- CsPbBr3 in R-3c: DFT-HSE06 unit-cell parameter a 8.456 Å, c 20.12 Å, density ρ 4.637 g/cm3, ⟨d_NN⟩ 3.146 Å [expt.: CsPbBr3 (orthorhombic, Pnma): density = 4.86 g/cm³]
- Sc2FeGa4Sn2 intermetallic in I4/mmm, #139: DFT-r2SCAN unit-cell parameter a 4.221 Å, c 19.07 Å, density ρ 6.471 g/cm3, ⟨d_NN⟩ 2.651 Å, minimum first-shell distance around Ga 2.453 Å, maximum distance from Ga to its first-shell neighbors 3.037 Å